Calculated properties

Formula	Space group	Case	Method	Remark	Result
germanium	-	complex of the oxygen interstitial and the oxygen interstitial, at the measured lattice, charge 0, Cs symmetry, local vibrational mode: the highest of 4, shared by the defect's O and O	HSE06 hybrid DFT	-	harmonic frequency calculated in the 64-atom host supercell with one k-point 818 cm⁻¹
hydroxylated α-cristobalite SiO₂(101) (single silanols, 4.9 OH/nm²)	-	N atom (in C9H27N3Sn; bonded to H, 2 C and Sn; donating an H bond to O) of reacted Sn(iPr)(NMe2)3 (turned into C9H27N3Sn (with H2 from the slab, on O)), coverage 0.61 per nm²	r²SCAN ΔSCF on r²SCAN+rVV10 geometries	its lab check passed, but had no case like this; other products may be lower	binding energy E_b of the nitrogen 1s level with respect to the vacuum level of the surface without adsorbates (calibrated to one measured line) 405.72 eV
Ir(111), with a quarter layer of O in fcc hollows (2×2)	-	P atom (in Cl2P; bonded to 2 Cl, and to O and Ir of the surface) of reacted PCl3 (split into Cl2P (on Ir and O) and Cl (on Ir)), coverage 0.98 per nm²	r²SCAN ΔSCF on r²SCAN+rVV10 geometries	its lab check passed, but had no case like this; other products may be lower	E_B(P 2p3/2) (E_F = 0, calibrated to one experimental line) 131.91 eV
the gas-phase dissociative ionization e⁻ + NBr → N⁺ + Br + 2 e⁻	-	-	PBE0-D3(BJ)//ωB97X-D3(BJ)	not checked against measurements	thermodynamic threshold (T = 0 K) 17.06 eV
amorphous oxide with a metal composition of In:Ga:Zn = 1:3:2	-	H atom (neighbours Ga at 1.64 Å (which has 4 O), Zn at 1.76 Å (4 O); nearest O at 2.50 and 2.52 Å) at interstitial H (charge -1; as H on metal; nearest metals Ga at 1.6 Å, Zn at 1.8 Å, Ga at 3.0 Å, Ga at 3.3 Å and Zn at 3.4 Å)	LAK on r²SCAN geometries	such values missed their lab check, which had only other elements; a learned potential made the glass; usually not the lowest form at this charge	²H quadrupole coupling C_Q (eQV_zz/h) 0.084 MHz; electric field gradient asymmetry parameter 0.17
clean Cu(111)	-	H2O adsorbed on a full inhibitor layer of pivalic acid (bound by tBuCOOH → C5H9O2* + ½ H2; 3.4 per nm²), 1.48 nm² cell	transition-state theory on r²SCAN+rVV10	this method missed its lab check on layers' densities and losses	Arrhenius activation energy E_a,des for desorption of the intact molecule, T = 250 °C 1.08 eV; log10 of the pre-exponential factor for molecular desorption in s⁻¹ at 250 °C 16.7; 150 °C rate constant for desorption as the intact molecule, as log10(k/s⁻¹) 3.8; 250 °C rate constant for desorption as the intact molecule, as log10(k/s⁻¹) 6.3; 350 °C rate constant for desorption as the intact molecule, as log10(k/s⁻¹) 8.0; 450 °C rate constant for desorption as the intact molecule, as log10(k/s⁻¹) 9.2
loss of one H atom from adsorbed BHF₂ to the W(110) surface, leaving BF₂* and H*	-	-	rev-vdW-DF2	not checked against measurements	ΔE_rxn (species adsorbed separately) 0.00 eV
interstitial H near the interface of Si4O5N2 on Si(001)	-	8.2 Å into the Si from interface 2, bonded to 2 Si at charge +1, bonded to 1 Si at charge -1	HSE06 hybrid DFT	one site in one model; a metastable level; this method missed its lab check	thermodynamic transition level ε(+1/0) relative to the Si valence band maximum 0.91 eV; energy from the +1/0 defect level up to the conduction band minimum of silicon 0.22 eV; trap energy E_T − E_V for the +1/0 transition, with respect to the a-Si₄O₅N₂ valence band 3.09 eV; E_c − E(+1/0), amorphous Si₄O₅N₂ 2.91 eV; thermodynamic transition level ε(0/-1) relative to the Si valence band maximum 0.76 eV; energy from the 0/-1 defect level up to the conduction band minimum of silicon 0.37 eV
amorphous Ga-Zn oxide (Ga:Zn = 1:1)	-	Zn atom (neighbours O at 1.87, 1.95, 1.96 and 1.97 Å; nearest metal Zn at 3.02 Å), defect-free, quenched sample 1	HSE06 ΔSCF on r²SCAN geometries	not checked against measurements; a learned potential made the glass	Zn 2p BE shift vs. mean Zn BE of the defect-free film -0.37 eV
mid-slip configuration for 1/3[11̄00] on (0001) in chemically random hcp Ru₀.₉₁₇Mo₀.₀₈₃	-	without segregation	r2SCAN meta-GGA	not checked against measurements	gamma-surface energy (GSFE) 921 mJ/m²
rearranged form of bare β-Si3N4(0001)	-	recoil ejection of N from the surface, kick along the outward normal to the N atom, which has 3 N-Si bonds to the surface and lies 0.46 Å below the highest atom, 1.50 nm² cell at 0 K	r2SCAN meta-GGA	not checked against measurements	neutral N removal energy at frozen geometry 9.33 eV
clean Mo(110)	-	MoCl5 adsorbed on a full inhibitor layer of bis(dimethylamino)dimethylsilane (bound by SiMe2(NMe2)2 → SiC6H17N2* + ½ H2; 2.0 per nm²), 1.54 nm² cell	transition-state theory on optB88-vdW//r²SCAN+rVV10	not checked against measurements; the adsorbed precursor is ionized, so this holds only at about one per cell; with estimated vibrations	Arrhenius activation energy E_a,des for desorption of the intact molecule, T = 400 °C 2.36 eV; 250 °C rate constant for desorption as the intact molecule, as log10(k/s⁻¹) -6.0; 400 °C rate constant for desorption as the intact molecule, as log10(k/s⁻¹) -0.8; 550 °C rate constant for desorption as the intact molecule, as log10(k/s⁻¹) 2.4
AlCl₂ on Al/Co-terminated CoAl(110)	-	-	r²SCAN+rVV10//rev-vdW-DF2	the same calculation in rev-vdW-DF2 missed its lab check; the slab's lower magnetic state isn't used	reaction energy of formation from solid aluminum, gaseous HCl and gaseous H₂ -4.11 eV
wurtzite GaN	P63mc	Si on N's site, net spin 0 μB at charge +5 and 1 μB at charge +4	HSE06 + one-dimensional multiphonon theory	it has rearranged away from the named sites; one charge is never the lowest (negative U); the same atoms are lower as another defect; an unsure charge correction; the carrier changes its orbital on the way; from an extrapolated curve; other routes probably dominate; such values missed their lab check badly, and real capture can be far faster	σ_n(T = 300 K) for direct multiphonon capture of an electron at a defect of charge +5 2.7e-21 cm²; σ_n(T = 150 K) for direct multiphonon capture of an electron at a defect of charge +5 6.4e-22 cm²; σ_n(T = 450 K) for direct multiphonon capture of an electron at a defect of charge +5 1.3e-20 cm²; electron capture coefficient C_n at room temperature by direct multiphonon capture, initial charge state +5 7.1e-14 cm³/s; apparent activation energy for thermally activated electron capture, from σ_n(T) near 300 K, capture at charge +5 0.08 eV
F on O's site in amorphous Ga-Zn oxide (Ga:Zn = 1:5)	-	at an O site originally bonded to Ga at 1.84 Å, Zn at 1.96 Å, Zn at 2.06 Å, Zn at 2.15 Å, Fermi level at the conduction band minimum, against ½F2 and ½O2	HISS	a learned potential made the glass; not checked against measurements; one site in one model; the ion has left its site, so it's more like an interstitial near a neutral vacancy	E_form, charge state -1 -0.19 eV
gas-phase electron-impact dissociative ionization e + CF₃CH=CHF → H⁺ + CF₃CHCF + 2e	-	parent molecule: (E)-1,3,3,3-tetrafluoropropene	CCSD(T)//ωB97X-D3(BJ)	-	thermodynamic threshold (T = 0 K) 18.46 eV